Simulation summary

MACE-MPA-0 (machine-learned potential) predicts that Ir3B2 in Imma, no. 74 has a formation energy of -0.2 eV per atom. TM gives Sn2InAg8 in C2/m, no. 12 a formation energy of -0.1 eV per atom. r²SCAN+rVV10 gives AgPt2Fe in P4/mmm, no. 123 a formation energy of -0.2 eV per atom. LDA predicts that AlV3 in P4/mmm, no. 123 (remark: doubtful: it includes the strain energy of another functional's geometry) has a formation energy of -0.1 eV per atom.